When orthorhombic LuYAl2O6 (space group Imm2) (keeping the LaYAl2O6 lattice) is calculated with DFT-PBEsol, the lowest optical phonon at the zone centre (negative if imaginary) is 45.61 cm⁻¹, the mean electronic relative permittivity is 4.253 and the long-wavelength refractive index (mean over directions) is 2.062. We ran DFT-PBE on trigonal SnGeSi4 (space group P3m1) (-0.75% uniaxial strain parallel to [1-100]) and found that its lowest optical phonon at the zone centre (negative if imaginary) is 59.72 cm⁻¹. We ran MACE-MPA-0+D3(BJ) (machine-learned potential) on monoclinic ZnSnO3 (space group C2/m) and found that its lowest optical phonon at the zone centre (negative if imaginary) is 71.48 cm⁻¹. When orthorhombic TaNiH (space group Amm2) is calculated with MACE-MPA-0 (machine-learned potential), the lowest optical phonon at the zone centre (negative if imaginary) is -197.2 cm⁻¹. When trigonal ZnGeN2 (space group P3m1) (keeping the ZnSiN2 lattice) is calculated with DFT (LDA), the lowest optical phonon at the zone centre (negative if imaginary) is 113.9 cm⁻¹. We ran DFT-PBE on Cs2GeCl6 (space group Fm-3m) (-2.25% biaxial strain in the (001) plane, other dimensions held) and found that its lowest optical phonon at the zone centre (negative if imaginary) is 51.54 cm⁻¹. We ran WC on trigonal Ga3P2As (space group P3m1) and found that its lowest optical phonon at the zone centre (negative if imaginary) is 59.61 cm⁻¹. We ran DFT (LDA) on MgZnO2 (space group P3m1) and found that its lowest optical phonon at the zone centre (negative if imaginary) is 134.5 cm⁻¹, its mean electronic relative permittivity is 3.716 and its long-wavelength refractive index (mean over directions) is 1.928. We ran PW91 on wurtzite Si0.5Ge0.5 (uniaxially strained by -4.5% along [11-20], zero transverse strain) and found that its lowest optical phonon at the zone centre (negative if imaginary) is 65.61 cm⁻¹. We ran SevenNet-l3i5 (machine-learned potential) on monoclinic ordered PbGe1.5Si3.5 (space group Cm) and found that its lowest optical phonon at the zone centre (negative if imaginary) is 35.17 cm⁻¹. When ZrNbCN (space group P4/mmm) (-1% uniaxial strain along [001]) is calculated with DFT-PBEsol, the lowest optical phonon at the zone centre (negative if imaginary) is 205.1 cm⁻¹. When tetragonal InLiO (space group P4/mmm) is calculated with DFT-PBEsol, the lowest optical phonon at the zone centre (negative if imaginary) is 82.21 cm⁻¹.